Co5Cu (space group P-3m1), +0.8% biaxial strain in the (0001) plane by PBE => near-Fermi-level density of states (DOS, window half-width ≈ 0.2 eV) 1.072 states/eV per atom, DOS spin polarization near EF -70.40 %, largest local magnetic moment (spin contribution) 1.665 μ_B, E_strained − E_unstrained 1.882 meV/atom, mean in-plane normal stress in the tension-positive convention 3.261 GPa
intermetallic NbCo2 (space group Fd-3m), under biaxial strain of +1% in the (111) plane by revPBE => near-Fermi-level density of states (DOS, window half-width ≈ 0.2 eV) 1.592 states/eV per atom